First-principles data

scalar-relativistic CCSD(T) run on an isolated pair of neutral V and Lu atoms, lowest electronic state found, spin-unrestricted (remark: unlike r2SCAN's) finished: number of spin-up minus spin-down electrons with the atoms 1.3 Å apart = 2, number of spin-up minus spin-down electrons with the atoms 1.4 Å apart = 2, number of spin-up minus spin-down electrons with the atoms 1.5 Å apart = 2, number of spin-up minus spin-down electrons with the atoms 1.6 Å apart = 2, number of spin-up minus spin-down electrons with the atoms 2 Å apart = 6